{"compound": "4H-carborundum", "system": "B_C-Cᵢ pair, 4H polytype, charge -1, on the C site with 4 Si at 1.89 Å, atom: B with 1 C at 1.45 Å and 2 Si at 1.88 to 1.89 Å, part of the defect", "method": "PBEsol ΔSCF on r²SCAN geometries", "remark": "such values missed their lab check, which had only other elements", "core-level B 1s binding-energy shift (relative to B on Si's site at charge -1) [eV]": -2.08}